Computed values

compound & space group & system & theory & distance of the primary knock-on atom (PKA) from its initial position at 26.51 fs [angstrom] & distance of the primary knock-on atom (PKA) from its initial position at 39.06 fs [angstrom] & distance of the primary knock-on atom (PKA) from its initial position at 59.01 fs [angstrom] & distance of the primary knock-on atom (PKA) from its initial position at 88.12 fs [angstrom] & distance of the primary knock-on atom (PKA) from its initial position at 129.72 fs [angstrom] & distance of the primary knock-on atom (PKA) from its initial position at 196.61 fs [angstrom] \\
\hline
GaN (gallium nitride) & P63mc, No. 186 & PKA on the N sublattice, WZ, PKA coordinated by 4 Ga, 192 atoms, 0 K, [0.11 0.08 -0.19 -1] recoil, 10° to a PKA→bonded neighbor vector, impact parameter b = 0.3 Å for Ga 1.9 Å downrange, single run, E_PKA = 32.6 eV & r²SCAN molecular dynamics & 1.70 & 2.56 & 3.39 & 4.15 & 3.95 & 3.84 \\